Compound & System & Theory & Remark & Stable charge state at the VBM of amorphous InGaZn$_{4}$O$_{7}$ [e] & Thermodynamically stable charge state for E$_{F}$ at the a-InGaZn$_{4}$O$_{7}$ CBM [e] \\
\hline
an O vacancy near the interface of amorphous HfO2 on amorphous InGaZn4O7 & 5.1 Å into the amorphous InGaZn4O7 from interface 2, at a site bonded to 2 Ga + 2 Zn & TASK & one site in one model; shallow levels aren't counted; the defect moves or rebonds away from this site; a lower structure may be missing & 2 & 0.00 \\
substitutional N on an O site with added H near the amorphous Al$_{2}$O$_{3}$/amorphous InGaZn$_{4}$O$_{7}$ interface & 6.4 Å into the amorphous InGaZn4O7 from interface 1 & HSE06 & one site in one model; shallow levels aren't counted; includes a wider rearrangement of the stack; its depth differs with its charge & 4 & 0.00 \\